r2SCAN predicts that Zr2AsP in P63/mmc has a formation energy per atom of -1.50 eV/atom. r2SCAN+U gives Mn2P4O13 in P21/c a formation energy per atom of -2.33 eV/atom. r2SCAN gives Fe2CoIr9 in P4/mmm a formation energy per atom of -0.04 eV/atom. r2SCAN+rVV10 predicts that TcSe3O4 in Pm has a formation energy per atom of -0.78 eV/atom. r2SCAN+rVV10 gives HfNTe in Pmmn a formation energy per atom of -1.32 eV/atom. r2SCAN+U predicts that CsRb2PuI8 (cesium rubidium plutonium iodide) in P2/m has a formation energy per atom of -1.37 eV/atom. r2SCAN+U gives LiPu4F10 (lithium plutonium fluoride) in P-1 a formation energy per atom of -3.70 eV/atom. r2SCAN predicts that intermetallic Mg3ZrAu4 in P4/mmm has a formation energy per atom of -0.60 eV/atom. r2SCAN gives intermetallic Ca4PdAu2 in R-3m a formation energy per atom of -0.69 eV/atom. r2SCAN gives YCu2AlGe in I4mm a formation energy per atom of -0.51 eV/atom. r2SCAN predicts that CsBrF6 in R-3 has a formation energy per atom of -1.59 eV/atom. r2SCAN+rVV10 gives Cs2ClF in R-3m a formation energy per atom of -2.59 eV/atom. r2SCAN gives La5Co2Ga in I4/mcm a formation energy per atom of -0.15 eV/atom. r2SCAN predicts that intermetallic LaYRhPd in Amm2 has a formation energy per atom of -0.83 eV/atom. r2SCAN gives ZnMn4S8 (zinc manganese sulfide) in F-43m a formation energy per atom of -0.83 eV/atom. r2SCAN predicts that K2Pa(PO4)2 in P-3 has a formation energy per atom of -2.82 eV/atom. r2SCAN predicts that K2NaZnB5O10 in C2/c has a formation energy per atom of -2.44 eV/atom. r2SCAN predicts that Ba3(CO3)Cl4 in Pnma has a formation energy per atom of -2.73 eV/atom. r2SCAN predicts that Gd4BC2Br3 in P21/m has a formation energy per atom of -1.25 eV/atom. r2SCAN+rVV10 predicts that PaSe2BrCl in P-1 has a formation energy per atom of -1.51 eV/atom. r2SCAN+U predicts that Ba2La2Cu2Fe2O11 in P4mm has a formation energy per atom of -2.30 eV/atom. r2SCAN gives intermetallic BaIr4Sn6 in I-42m a formation energy per atom of -0.42 eV/atom. r2SCAN gives Ti2FeNiPt2Ga2 in P-4m2 a formation energy per atom of -0.67 eV/atom. r2SCAN+rVV10 predicts that C14H32B2MnO18 in P-1 has a formation energy per atom of -0.85 eV/atom.